HSE06 hybrid DFT run on wurtzite-stannite Cu₂ZnSiS₄, Ta replacing Zn (TaZn), 1 out of 4 finished: calculated max. energy gap near E_F = 1.341 eV, calculated electronic gap between occupied and empty levels = 0.905 eV, total magnetic moment per cell = 1 Bohr magnetons, highest spin moment of any atom = 0.563 Bohr magnetons; vs experiment: undoped Cu2ZnSiS4 (wurtz-stannite, Pmn21): band gap 2.97 eV (300 K, indirect)
r²SCAN-L run on ZnN₆ (C2, No. 5), Mo replacing Zn (MoZn), with 12.5% molybdenum finished: calculated max. energy gap near E_F = 0.988 eV, calculated electronic gap between occupied and empty levels = 0.988 eV